Task: estimate the PBEsol ΔSCF on HSE06 geometries result for a Si atom (bonded to 3 O at 1.67 to 1.78 Å and 2 C at 1.95 to 2.09 Å; bonded to the added C; 1.2 Å into the amorphous SiO2 from the interface at the C face (000-1) of 4H-SiC) at interstitial C (charge -1; spin moment 1 μB; 0.4 Å into the amorphous SiO2 from the interface at the C face (000-1) of 4H-SiC) in a stack of SiO$_2$ on the polar planes of SiC (4H polytype, model 3) (remark: atoms' shifts narrowly missed their lab check; one small model of the interface; a lower structure may be missing; the frozen core made Si's shifts 12% too large in test molecules; includes this model's interface dipole).
Answer: core-hole screening component of the silicon 2p XPS shift from the mean peak position inside the 4H-SiC without the defect 0.57 eV

Q: What does r²SCAN ΔSCF give for H in an interstitial position complexed with a B-for-Ge substitution (H$_{\mathrm{i}}$–B$_{\mathrm{Ge}}$) in zinc-blende Si$_{0.5}$Ge$_{0.5}$ (an ordered alloy, charge 0, atom: Si with 1 H at 1.62 Å, 3 Ge at 2.39 Å and 1 B at 2.97 Å, 1.6 Å from the defect) (remark: such values missed their lab check; one k-point can split like atoms by about 0.3 eV; the frozen core may make Si's shifts 10 to 20% too large; less sure, as charge may have moved towards the hole)?
A: The screening contribution to the Si 2p binding-energy shift with respect to the pristine crystal is -0.05 eV.

Q: What does PBEsol ΔSCF on HSE06 geometries give for a Si atom (bonded to 3 Si at 2.35 to 2.39 Å; 3.7 Å from the defect's centre; 8.9 Å into the Si from the interface) at a Si vacancy (charge -2; 8.8 Å into the Si from the interface) in a stack of SiO$_2$ on (001) silicon (model 3) (remark: atoms' shifts narrowly missed their lab check; one small model of the interface; the carrier is trapped on other atoms nearby; the frozen core made Si's shifts 12% too large in test molecules)?
A: The final-state component of the Si 2p CLS vs. the same atom in the defect-free cell is -0.21 eV.

Task: estimate the r²SCAN ΔSCF result for H in an interstitial position complexed with a substitutional Ge dopant (H$_{\mathrm{i}}$–Ge$_{\mathrm{Si}}$) in silicon (charge +1, atom: Si with 1 H at 1.56 Å and 3 Si at 2.33 to 2.34 Å, 1.6 Å from the defect) (remark: such values missed their lab check; one k-point can split like atoms by about 0.3 eV; the frozen core may make Si's shifts 10 to 20% too large; less sure, as charge may have moved towards the hole).
Answer: screening contribution to the Si 2p binding-energy shift with respect to the pristine crystal 0.00 eV